First-principles data

With HSE, we obtain for Ag on C's site in 3C-SiC in F-43m (charge +3) (remark: from a small supercell, whose images affect the defect strongly) an on-site force constant of Ag (in any direction) of 12.4 eV/Å². With HSE, we obtain for interstitial Ag in diamond cubic Si in Fd-3m (charge +1) an on-site force constant of Ag (in any direction) of 5.7 eV/Å².